DFT results

The (0001) surface plane of Ge2 Ni3 in R-3m (6.1 Å film) was studied in r²SCAN, where its average nearest-neighbor distance equals 2.376 Å, its film thickness (nucleus to nucleus) equals 4.511 Å and its min. internuclear distance equals 2.346 Å.
Within r²SCAN, the (001) surface of NbGe in P213 (15.3 Å film) is found to have an average nearest-neighbor distance of 2.633 Å, a film thickness (nucleus to nucleus) of 13.70 Å and a min. internuclear distance of 2.606 Å.
The (11-20) surface plane of Co1 Cu4 Ni3 in R3m (3.7 Å film) was studied in r²SCAN, where its average nearest-neighbor distance equals 2.368 Å, its film thickness (nucleus to nucleus) equals 2.443 Å and its min. internuclear distance equals 2.144 Å.
Within r²SCAN, the (11-20) surface plane of Pt1 Te1 Y2 in R3m (10.3 Å film) is found to have an average nearest-neighbor distance of 2.820 Å, a film thickness (nucleus to nucleus) of 8.810 Å and a min. internuclear distance of 2.665 Å.
Within r²SCAN, the (1 0 0) surface plane of Bi1 Ge2 Hf1 O8 in I-4m2 (6.8 Å film) is found to have an average nearest-neighbor distance of 1.824 Å, a film thickness (nucleus to nucleus) of 5.943 Å and a min. internuclear distance of 1.729 Å.
The (11-20) surface plane of O6 Pd2 Zr1 in P-31m (5.1 Å film) was studied in HSE06, where its average nearest-neighbor distance equals 1.922 Å, its film thickness (nucleus to nucleus) equals 4.135 Å and its min. internuclear distance equals 1.902 Å.
The (0 0 1) surface plane of Ni4 P2 Sr1 in P4₂/mnm (3.5 Å film) was studied in r²SCAN, where its average nearest-neighbor distance equals 2.255 Å, its film thickness (nucleus to nucleus) equals 3.050 Å and its min. internuclear distance equals 2.123 Å.
Within r²SCAN, the (110) surface of Ti2TaIr in P4/mmm (8.7 Å film) is found to have an average nearest-neighbor distance of 2.643 Å, a film thickness (nucleus to nucleus) of 6.713 Å and a min. internuclear distance of 2.558 Å.
The (1 0 0) surface plane of Cr1 S3 Th1 in Pnma (7.1 Å film) was studied in GGA-PBEsol (remark: not the ground state), where its average nearest-neighbor distance equals 2.439 Å, its film thickness (nucleus to nucleus) equals 6.298 Å and its min. internuclear distance equals 2.332 Å.
Within GGA-PBEsol, a (10-10) film of La2PdAl6 (about 10 Å thick (on the ordered crystal's own axes), with Ga for the outermost Al) is found to have an average nearest-neighbor distance of 2.682 Å, a vertical height h between the lowest and highest atoms of 8.775 Å and a substituent–host nearest-neighbor distance in the film of 2.564 Å.
Within GGA-PBEsol, a (11-20)-oriented film of In1 S1 Sc2 (about 9 Å thick (on the ordered crystal's own axes), with Se for the outermost S) is found to have an average nearest-neighbor distance of 2.596 Å, a vertical height h between the lowest and highest atoms of 7.858 Å and a substituent–host nearest-neighbor distance in the film of 2.605 Å.
The (0 1 0) surface plane of Ir1 La2 O6 Zn1 in P2₁/c (11.5 Å film) was studied in HSE06, where its average nearest-neighbor distance equals 2.062 Å, its film thickness (nucleus to nucleus) equals 10.59 Å and its min. internuclear distance equals 1.912 Å.
The (11-20) surface plane of As1 Sr1 in P-6m2 (12.0 Å film) was studied in r²SCAN, where its average nearest-neighbor distance equals 2.799 Å, its film thickness (nucleus to nucleus) equals 9.565 Å and its min. internuclear distance equals 2.517 Å.
The (11-20) surface plane of C1 Nb1 Ta1 in P3m1 (4.7 Å film) was studied in r²SCAN, where its average nearest-neighbor distance equals 2.098 Å, its film thickness (nucleus to nucleus) equals 2.974 Å and its min. internuclear distance equals 2.065 Å.
Within r²SCAN, the (10-11) surface of Sc4HfAl2 in R-3m (4.1 Å film) is found to have an average nearest-neighbor distance of 2.786 Å, a film thickness (nucleus to nucleus) of 3.277 Å and a min. internuclear distance of 2.738 Å.
Within GGA-PBEsol, a (110) film of Ti2NbRu3 (about 9 Å thick ({110} on the underlying cubic axes), with Ir for the outermost Ru) is found to have an average nearest-neighbor distance of 2.610 Å, a vertical height h between the lowest and highest atoms of 6.755 Å and a substituent–host nearest-neighbor distance in the film of 2.531 Å.